We ran DFT-r2SCAN on a neutral Ru-on-Cu antisite in Ba3RuCu2O9 (space group P-3m1) (30-atom cell) and found that its average outward relaxation of the first-neighbor shell around the defect is -0.083 angstrom and its greatest distance moved by any host atom is 0.152 angstrom.